{"compound": "hexagonal-diamond Ge", "space_group": "P63/mmc", "system": "+2.4% biaxial strain in the (0001) plane", "method": "Tersoff (force field)", "lowest optical phonon at the zone centre (negative if imaginary) [cm⁻¹]": 105.3}
{"compound": "Hf₃InN₄", "space_group": "Pm-3m, #221", "method": "GGA-PBE", "lowest optical phonon at the zone centre (negative if imaginary) [cm⁻¹]": 118.2}
{"compound": "beta-Sn", "method": "GFN1-xTB (tight binding)", "lowest optical phonon at the zone centre (negative if imaginary) [cm⁻¹]": -53.05}
{"compound": "SnGe₂Si₃N₈", "space_group": "Pm, #6", "method": "r²SCAN", "lowest optical phonon at the zone centre (negative if imaginary) [cm⁻¹]": 93.22, "mean electronic relative permittivity": 4.596, "long-wavelength refractive index (mean over directions)": 2.144}
{"compound": "CdBeSSe", "space_group": "P3m1, #156", "method": "RPBE", "remark": "doubtful", "lowest optical phonon at the zone centre (negative if imaginary) [cm⁻¹]": 74.57}
{"compound": "Al₅InN₆", "space_group": "P31m, #157", "method": "PET-OMAD-S (machine-learned potential)", "lowest optical phonon at the zone centre (negative if imaginary) [cm⁻¹]": 165.9}
{"compound": "SbGa₃Al₂N₆", "space_group": "Cm, #8", "method": "PET-OMat-S (machine-learned potential)", "lowest optical phonon at the zone centre (negative if imaginary) [cm⁻¹]": 51.95}
{"compound": "ordered HgSe₀.₂₅Te₀.₇₅", "space_group": "P3m1, #156", "method": "Stillinger-Weber (force field)", "lowest optical phonon at the zone centre (negative if imaginary) [cm⁻¹]": 26.50}
{"compound": "ordered GaTe₀.₅Se₀.₅", "space_group": "P3m1, #156", "method": "LDA", "lowest optical phonon at the zone centre (negative if imaginary) [cm⁻¹]": 20.70}
{"compound": "InAuSb2", "space_group": "P-4m2", "method": "GGA-PBE", "lowest optical phonon at the zone centre (negative if imaginary) [cm⁻¹]": 35.30}
{"compound": "SnSi₅", "space_group": "P3m1, #156", "method": "GGA-PBEsol", "lowest optical phonon at the zone centre (negative if imaginary) [cm⁻¹]": 65.96}
{"compound": "Ge₅Si", "space_group": "P3m1, #156", "system": "at 1.5 GPa", "method": "GFN1-xTB (tight binding)", "lowest optical phonon at the zone centre (negative if imaginary) [cm⁻¹]": 46.52}
{"compound": "PbSiSb2", "space_group": "P3m1", "method": "PET-MAD-S 1.6 (machine-learned potential)", "lowest optical phonon at the zone centre (negative if imaginary) [cm⁻¹]": 29.29}
{"compound": "MgLi₂SiO₄", "space_group": "P-3m1, #164", "method": "rigid-ion Morse (force field)", "lowest optical phonon at the zone centre (negative if imaginary) [cm⁻¹]": -314.1}
{"compound": "CdTe", "system": "-1.5% axial strain in the [111] direction", "method": "GGA-PBE", "lowest optical phonon at the zone centre (negative if imaginary) [cm⁻¹]": 131.2}
{"compound": "ordered InSe₀.₅S₀.₅", "system": "sheet", "method": "PBE+D3", "lowest optical phonon at the zone centre (negative if imaginary) [cm⁻¹]": 41.30}